Calculated properties

BeCd4Se2Te3 (Cm), -2% uniaxial strain along [001] by DFT-r2SCAN => calculated smallest direct gap 1.151 eV
CrMoN2 (P-3m1), -1.2% biaxial strain in the (0001) plane by DFT-PBE (remark: doubtful) => density of states within about 0.2 eV of the Fermi level 0.670 states/eV per atom, mean Fermi velocity 4.480 10⁵ m/s, energy relative to the unstrained cell 5.673 meV/atom, mean in-plane stress, positive in tension -8.401 GPa
TiPtAl2 (No. 225), uniaxial strain ε = -0.5% along [110] by DFT-PBE => net moment 0.5 μB per atom
SiPb (No. 194) by DFT-PBE => volume 26 Å³ per atom